Relaxed structures from a DFT study of N on C's site at the perfect screw dislocation in SiC (F-43m)

They can include metastable forms and reference structures, such as a clean host or a free molecule. Learned potentials proposed many of the starting structures, and made any amorphous part.

The defect in the dipole's cell (C287NSi288, charge +1), relaxed in r2SCAN:
576
Lattice="16.3671 -15.1168 1.5399 15.8743 15.1168 -1.5401 0 0 12.3218" pbc="T T T"
Si 23.152 7.871 -0.748
C 10.64 7.191 -0.565
C 21.36 7.274 -0.591
Si 10.642 5.304 -0.516
Si 12.42 7.832 -0.464
Si 19.551 10.425 -0.46
C 14.235 4.709 -0.38
C 19.581 4.759 -0.438
Si 16.009 5.357 -0.376
C 15.999 7.245 -0.409
Si 17.779 7.891 -0.439
C 12.414 9.726 -0.437
C 17.769 9.78 -0.398
Si 14.193 10.365 -0.365
Si 14.263 2.822 -0.271
C 14.169 12.253 -0.256
Si 15.936 12.909 -0.224
C 10.923 -0.392 0.049
Si 31.339 0.308 0.013
Si 23.108 0.422 -0.029
C 15.871 14.795 -0.032
Si 4.422 0.368 0.068
C 19.775 -2.81 0.313
Si 10.877 -2.281 0.296
C 4.372 2.248 0.298
Si 27.686 2.785 0.327
Si 21.546 -2.16 0.374
C 25.907 2.116 0.408
C 9.128 -2.991 0.524
Si 6.146 2.868 0.504
Si 9.095 -4.819 0.601
C 6.142 4.755 0.584
C 23.401 -5.346 0.672
Si 24.06 5.348 0.696
C 24.065 7.231 0.738
C 7.284 -5.364 0.841
Si 7.937 5.338 0.818
C 7.942 7.228 0.774
Si 25.183 -4.749 0.917
C 22.26 4.783 0.921
Si 9.735 7.825 0.931
C 25.167 -2.821 0.995
Si 22.254 2.926 0.999
Si 20.462 7.907 0.988
C 20.459 9.797 1.035
Si 5.422 -2.137 1.144
C 8.27 -0.462 1.122
C 9.804 2.144 1.076
C 11.551 4.685 1.069
Si 13.33 5.328 1.134
Si 18.684 5.383 1.111
C 13.319 7.218 1.095
C 18.679 7.27 1.084
Si 15.099 7.861 1.131
Si 11.514 10.342 1.093
C 3.648 -2.799 1.201
Si 26.95 -2.255 1.217
C 20.494 2.249 1.213
Si 11.576 2.795 1.179
C 16.909 4.737 1.174
C 15.087 9.749 1.167
Si 16.864 10.397 1.169
C 15.165 2.195 1.307
Si 16.93 2.85 1.282
C 16.834 12.284 1.282
C 26.858 -0.377 1.434
C 18.756 -0.293 1.535
Si 1.75 0.339 1.547
Si 9.948 0.266 1.463
Si 15.226 0.308 1.512
Si 28.658 0.286 1.547
Si 20.489 0.36 1.452
C 13.475 -0.35 1.558
C 5.316 -0.257 1.577
C 15.405 -12.926 1.746
Si 13.519 -2.236 1.748
Si 17.176 -12.267 1.771
C 17.085 -2.834 1.769
Si 18.849 -2.176 1.785
C 28.6 2.162 1.807
Si 3.474 2.875 1.84
C 17.152 -10.381 1.877
Si 13.575 -9.794 1.915
Si 18.93 -9.734 1.941
Si 15.346 -7.258 1.919
C 15.336 -5.371 1.883
Si 17.111 -4.721 1.882
C 11.755 -2.889 1.852
C 11.791 -10.445 1.978
C 13.566 -7.908 1.954
C 18.925 -7.847 1.967
C 20.706 -5.318 2.019
Si 11.765 -4.773 1.958
Si 8.181 -2.25 2.01
Si 9.984 -7.286 2.121
Si 20.707 -7.209 2.066
C 9.986 -5.408 2.121
C 22.508 -2.795 2.055
Si 6.997 0.444 2.107
C 7.052 2.308 2.097
Si 24.971 2.811 2.109
Si 22.496 -4.699 2.15
C 24.979 4.696 2.162
Si 23.155 7.88 2.333
Si 6.377 -4.696 2.445
C 8.857 4.697 2.431
C 26.104 -5.409 2.471
C 6.385 -2.794 2.539
Si 23.118 0.445 2.495
C 23.173 2.307 2.496
Si 8.859 2.804 2.496
Si 21.361 5.395 2.504
C 10.635 7.206 2.517
C 21.363 7.276 2.494
Si 24.298 -2.254 2.585
C 19.583 4.761 2.644
Si 10.644 5.314 2.564
Si 12.418 7.837 2.618
Si 17.777 7.889 2.642
C 12.41 9.726 2.646
Si 19.548 10.419 2.62
C 27.873 -2.886 2.735
C 14.23 4.705 2.7
Si 16.007 5.354 2.705
C 15.998 7.243 2.671
C 17.767 9.776 2.682
Si 14.187 10.369 2.716
Si 2.728 -2.176 2.806
Si 29.639 -2.236 2.842
C 12.481 2.161 2.783
C 17.831 2.226 2.842
Si 14.255 2.815 2.81
Si 19.595 2.877 2.752
C 14.161 12.258 2.827
Si 15.93 12.912 2.86
C 21.441 -0.257 3.017
C 29.591 -0.35 3.031
Si 12.535 0.279 3.047
Si 17.875 0.34 3.043
C 10.732 -0.376 3.134
C 2.626 -0.293 3.055
C 16.129 -0.321 3.079
Si 26.065 0.274 3.133
Si 31.346 0.309 3.079
Si 4.363 0.359 3.141
C 15.863 14.798 3.056
C 18.073 -12.892 3.288
Si 14.503 -12.298 3.322
C 14.421 -2.866 3.304
Si 16.183 -2.207 3.273
C 14.476 -10.413 3.43
Si 16.255 -9.761 3.427
C 18.016 -5.338 3.45
Si 14.44 -4.751 3.415
C 19.771 -2.8 3.392
Si 10.835 -2.252 3.377
Si 21.541 -2.138 3.449
C 4.37 2.25 3.379
Si 27.698 2.8 3.415
C 19.826 -10.358 3.488
C 16.245 -7.874 3.46
Si 12.67 -7.284 3.512
Si 18.025 -7.227 3.491
C 12.667 -5.401 3.483
Si 19.796 -4.693 3.513
C 24.394 -0.463 3.47
C 25.927 2.145 3.516
Si 10.893 -9.805 3.568
Si 21.607 -9.728 3.629
C 10.89 -7.926 3.615
C 21.606 -7.846 3.639
C 9.046 -2.82 3.6
Si 6.136 2.923 3.595
Si 9.065 -4.743 3.679
C 6.137 4.784 3.671
Si 23.398 -7.25 3.799
C 23.404 -5.364 3.752
Si 24.056 5.343 3.776
C 24.063 7.229 3.816
C 7.28 -5.346 3.922
Si 7.94 5.344 3.9
C 7.943 7.232 3.857
Si 25.213 -4.822 3.991
C 22.264 4.755 4.009
Si 9.736 7.826 4.029
C 25.248 -2.992 4.069
Si 22.265 2.871 4.091
C 11.545 4.675 4.149
Si 20.458 7.905 4.069
C 20.452 9.79 4.117
Si 5.422 -2.159 4.223
C 9.785 2.117 4.178
Si 13.327 5.322 4.215
Si 18.682 5.382 4.192
C 13.319 7.213 4.174
C 18.677 7.268 4.165
Si 15.099 7.86 4.211
C 15.088 9.749 4.246
Si 11.514 10.338 4.185
Si 16.866 10.398 4.248
C 3.647 -2.81 4.28
Si 26.995 -2.282 4.294
C 20.495 2.249 4.295
Si 11.566 2.78 4.267
C 16.908 4.737 4.254
C 15.165 2.194 4.384
Si 16.93 2.85 4.361
C 16.837 12.287 4.361
C 27.045 -0.392 4.542
Si 20.543 0.37 4.525
C 13.473 -0.354 4.606
C 5.256 -0.292 4.634
C 18.784 -0.286 4.613
Si 1.749 0.34 4.64
Si 15.222 0.306 4.574
Si 28.739 0.282 4.627
Si 6.977 0.417 4.623
Si 9.901 0.241 4.721
C 15.409 -12.923 4.823
Si 17.177 -12.266 4.849
Si 13.515 -2.239 4.816
C 11.751 -2.895 4.909
C 17.088 -2.83 4.852
Si 18.854 -2.17 4.867
C 28.621 2.163 4.886
Si 3.474 2.876 4.924
C 17.154 -10.381 4.957
Si 13.579 -9.787 4.998
Si 18.93 -9.735 5.02
C 13.569 -7.902 5.037
C 18.923 -7.85 5.047
Si 15.348 -7.254 5.001
C 15.338 -5.368 4.966
Si 11.763 -4.777 5.026
Si 17.113 -4.718 4.965
C 11.799 -10.433 5.064
Si 20.705 -7.216 5.144
C 20.7 -5.328 5.096
C 22.488 -2.822 5.113
C 24.387 -0.472 5.146
Si 9.983 -7.288 5.183
C 9.983 -5.41 5.17
Si 22.486 -4.712 5.221
C 7.041 2.24 5.156
Si 24.958 2.802 5.183
C 24.971 4.692 5.244
Si 8.174 -2.301 5.267
Si 23.153 7.87 5.415
Si 6.367 -4.71 5.533
Si 24.292 -2.303 5.484
C 8.848 4.69 5.51
C 26.103 -5.408 5.582
C 6.366 -2.822 5.642
C 8.263 -0.471 5.607
C 23.165 2.24 5.598
Si 8.839 2.796 5.574
Si 10.642 5.304 5.645
Si 21.359 5.396 5.576
C 10.64 7.19 5.596
C 21.36 7.274 5.571
C 19.581 4.759 5.724
Si 12.421 7.829 5.699
Si 17.779 7.891 5.722
C 12.417 9.719 5.728
Si 19.551 10.425 5.701
C 27.87 -2.893 5.842
Si 19.594 2.876 5.83
C 14.235 4.709 5.781
Si 16.01 5.357 5.785
C 15.999 7.245 5.751
C 17.769 9.78 5.763
Si 14.193 10.364 5.797
Si 2.732 -2.17 5.886
Si 29.636 -2.239 5.934
C 12.499 2.164 5.864
C 17.829 2.226 5.923
Si 14.263 2.822 5.89
C 14.17 12.252 5.908
Si 15.936 12.909 5.939
Si 26.018 0.244 6.033
C 29.591 -0.353 6.146
C 2.655 -0.286 6.143
C 21.384 -0.29 6.122
Si 12.618 0.279 6.125
Si 17.871 0.34 6.114
Si 23.1 0.418 6.127
C 15.869 14.795 6.137
C 10.923 -0.392 6.21
C 16.116 -0.319 6.157
Si 31.343 0.309 6.178
Si 4.42 0.369 6.23
C 18.073 -12.891 6.371
Si 14.512 -12.293 6.401
C 14.411 -2.861 6.384
Si 16.177 -2.205 6.353
C 14.482 -10.409 6.511
Si 16.258 -9.759 6.507
C 16.247 -7.874 6.541
C 18.017 -5.34 6.531
Si 14.435 -4.747 6.495
C 19.772 -2.81 6.474
Si 10.877 -2.281 6.457
Si 21.542 -2.157 6.529
C 4.372 2.249 6.459
Si 27.689 2.785 6.48
C 19.827 -10.356 6.57
Si 10.887 -9.802 6.648
Si 12.666 -7.28 6.593
Si 18.025 -7.227 6.571
C 12.658 -5.394 6.564
Si 19.795 -4.698 6.593
C 25.908 2.114 6.575
Si 21.607 -9.72 6.719
C 10.881 -7.913 6.696
C 21.608 -7.837 6.723
C 9.128 -2.991 6.684
Si 6.146 2.868 6.665
C 6.142 4.755 6.745
C 23.401 -5.345 6.832
Si 9.095 -4.819 6.762
Si 23.401 -7.24 6.881
Si 24.063 5.344 6.858
C 7.942 7.23 6.935
C 24.066 7.229 6.901
C 7.284 -5.364 7.003
Si 7.937 5.338 6.979
Si 25.184 -4.748 7.072
C 22.261 4.782 7.084
Si 9.736 7.825 7.092
Si 20.462 7.907 7.149
C 25.168 -2.819 7.153
C 9.804 2.144 7.237
Si 22.257 2.924 7.16
C 11.551 4.684 7.23
C 18.679 7.27 7.245
C 20.459 9.797 7.196
Si 5.422 -2.137 7.305
C 8.27 -0.462 7.282
Si 11.576 2.795 7.34
C 16.909 4.737 7.335
Si 13.33 5.326 7.296
Si 18.684 5.383 7.272
C 13.321 7.215 7.257
Si 15.1 7.859 7.292
C 15.089 9.747 7.328
Si 11.516 10.336 7.253
Si 16.866 10.396 7.33
C 3.648 -2.799 7.362
Si 26.953 -2.256 7.369
C 20.496 2.25 7.376
Si 16.93 2.85 7.443
C 16.835 12.284 7.443
C 15.165 2.195 7.468
C 26.859 -0.377 7.634
Si 9.947 0.265 7.624
Si 20.488 0.361 7.614
C 13.475 -0.35 7.719
C 5.315 -0.257 7.738
C 18.756 -0.292 7.699
Si 1.748 0.34 7.712
Si 15.226 0.308 7.673
Si 28.659 0.286 7.697
C 15.41 -12.922 7.907
Si 17.178 -12.265 7.931
C 17.085 -2.833 7.93
Si 13.52 -2.236 7.909
Si 18.849 -2.176 7.946
C 17.155 -10.379 8.038
C 15.337 -5.37 8.044
Si 17.112 -4.72 8.043
C 11.755 -2.889 8.014
C 28.604 2.163 7.965
Si 3.475 2.876 8.002
C 11.793 -10.442 8.14
Si 13.577 -9.792 8.075
Si 18.931 -9.733 8.101
C 13.567 -7.906 8.115
C 18.926 -7.845 8.128
Si 15.347 -7.256 8.08
Si 11.765 -4.773 8.119
Si 20.709 -7.207 8.226
C 20.708 -5.316 8.179
C 22.51 -2.792 8.217
Si 8.181 -2.25 8.171
Si 9.985 -7.286 8.282
C 9.986 -5.409 8.282
Si 22.498 -4.697 8.309
Si 6.997 0.444 8.267
C 7.052 2.309 8.258
Si 24.982 2.797 8.257
C 24.985 4.686 8.326
Si 23.155 7.879 8.494
C 26.105 -5.406 8.632
Si 6.377 -4.696 8.605
Si 23.125 0.443 8.647
C 8.857 4.698 8.592
C 6.385 -2.795 8.7
Si 24.298 -2.254 8.735
C 23.18 2.305 8.658
Si 8.859 2.804 8.657
Si 10.644 5.314 8.725
Si 21.361 5.394 8.664
C 10.636 7.207 8.678
C 21.363 7.276 8.655
C 19.583 4.761 8.805
C 15.998 7.242 8.832
Si 12.419 7.834 8.779
Si 17.777 7.888 8.803
C 12.411 9.727 8.807
C 17.768 9.776 8.843
Si 19.549 10.419 8.781
C 27.874 -2.88 8.9
C 12.481 2.16 8.944
Si 19.596 2.877 8.913
C 14.231 4.704 8.861
Si 16.007 5.354 8.866
Si 14.191 10.365 8.877
Si 2.729 -2.176 8.967
Si 29.644 -2.242 9.003
C 17.832 2.227 9.004
Si 14.255 2.815 8.972
C 14.163 12.256 8.988
Si 15.933 12.91 9.02
C 29.566 -0.353 9.205
C 2.626 -0.293 9.218
C 16.13 -0.32 9.241
C 21.45 -0.257 9.181
Si 12.535 0.279 9.208
Si 17.875 0.34 9.205
Si 31.341 0.309 9.245
C 15.861 14.796 9.218
C 10.732 -0.376 9.295
Si 26.063 0.27 9.275
Si 4.364 0.359 9.302
Si 16.183 -2.206 9.435
C 18.073 -12.891 9.451
Si 14.506 -12.297 9.478
C 14.421 -2.866 9.465
Si 10.835 -2.252 9.538
C 4.37 2.25 9.54
C 14.478 -10.412 9.591
C 19.827 -10.357 9.649
Si 16.256 -9.76 9.587
C 16.246 -7.874 9.621
C 12.667 -5.401 9.644
C 18.018 -5.337 9.611
Si 14.44 -4.75 9.576
C 19.774 -2.799 9.553
Si 21.542 -2.137 9.61
C 24.415 -0.465 9.633
Si 27.702 2.801 9.564
Si 10.895 -9.807 9.726
Si 12.671 -7.284 9.673
Si 18.026 -7.226 9.651
Si 19.797 -4.692 9.674
C 25.94 2.12 9.682
Si 21.608 -9.726 9.79
C 10.89 -7.927 9.776
C 21.608 -7.843 9.8
Si 9.065 -4.743 9.839
C 9.046 -2.82 9.761
Si 6.136 2.923 9.756
C 6.138 4.784 9.833
C 23.409 -5.357 9.913
Si 24.057 5.341 9.934
Si 23.4 -7.247 9.96
C 7.943 7.234 10.018
C 24.064 7.227 9.976
C 7.28 -5.346 10.083
Si 7.94 5.345 10.061
Si 25.218 -4.821 10.152
C 25.255 -2.978 10.23
Si 22.266 2.87 10.248
C 22.265 4.754 10.169
Si 9.736 7.827 10.19
Si 20.458 7.905 10.229
C 9.785 2.117 10.339
C 11.545 4.675 10.31
C 13.319 7.214 10.335
C 18.676 7.268 10.326
C 20.452 9.79 10.278
Si 11.512 10.339 10.341
C 3.648 -2.81 10.44
Si 26.997 -2.313 10.444
Si 5.423 -2.159 10.383
Si 11.566 2.78 10.428
C 16.907 4.737 10.415
Si 13.327 5.322 10.376
Si 18.682 5.382 10.353
Si 15.1 7.859 10.372
C 15.089 9.748 10.407
Si 16.867 10.397 10.409
C 15.164 2.194 10.546
C 20.497 2.248 10.456
Si 16.929 2.85 10.522
C 16.839 12.286 10.521
N 27.044 -0.388 10.682
Si 15.222 0.306 10.735
Si 20.547 0.37 10.686
C 13.473 -0.354 10.767
C 5.257 -0.292 10.795
C 18.787 -0.285 10.775
Si 1.749 0.339 10.801
Si 28.738 0.28 10.786
Si 6.978 0.417 10.784
Si 9.901 0.241 10.882
C 15.405 -12.925 10.985
Si 17.177 -12.267 11.01
C 17.089 -2.83 11.013
Si 13.515 -2.239 10.977
Si 18.855 -2.17 11.029
C 28.602 2.143 11.045
C 17.152 -10.382 11.118
C 15.338 -5.369 11.127
Si 17.114 -4.718 11.125
C 11.751 -2.895 11.07
Si 3.473 2.875 11.085
C 11.799 -10.436 11.225
Si 13.579 -9.789 11.157
Si 18.93 -9.735 11.182
C 13.569 -7.904 11.198
C 18.924 -7.849 11.208
Si 15.348 -7.255 11.162
Si 11.763 -4.777 11.187
Si 9.983 -7.289 11.343
Si 20.707 -7.215 11.305
C 9.982 -5.41 11.331
C 20.703 -5.326 11.257
C 22.496 -2.818 11.276
C 24.42 -0.468 11.308
C 7.041 2.24 11.316
Si 24.953 2.805 11.343
Si 22.489 -4.711 11.384
Si 8.175 -2.301 11.428
C 24.971 4.691 11.403
C 26.102 -5.404 11.743
Si 6.367 -4.71 11.694
Si 24.297 -2.305 11.655
Si 8.839 2.796 11.735
C 8.849 4.691 11.671
Si 21.358 5.396 11.735
C 6.366 -2.822 11.802
C 8.263 -0.471 11.769
C 23.167 2.239 11.757
C 27.864 -2.868 11.991
Si 2.734 -2.171 12.047
C 12.499 2.164 12.025
Si 19.593 2.875 11.99
Si 29.641 -2.242 12.093
C 17.828 2.226 12.083
Si 25.992 0.26 12.222
C 29.569 -0.356 12.296
C 2.657 -0.287 12.302
C 16.116 -0.319 12.317
C 21.394 -0.292 12.282
Si 12.618 0.279 12.285
Si 17.871 0.34 12.274
C 18.071 -12.892 12.532
C 14.411 -2.861 12.545
Si 16.177 -2.205 12.513
Si 14.509 -12.301 12.562
C 14.476 -10.418 12.671
C 19.826 -10.357 12.731
Si 16.255 -9.763 12.668
C 16.245 -7.877 12.701
Si 18.025 -7.229 12.732
C 12.658 -5.395 12.725
C 18.017 -5.341 12.691
Si 14.435 -4.748 12.656
Si 10.887 -9.802 12.808
Si 12.666 -7.281 12.754
Si 19.796 -4.699 12.754
Si 21.606 -9.72 12.881
C 10.881 -7.915 12.856
C 21.607 -7.837 12.884
Si 23.401 -7.241 13.043
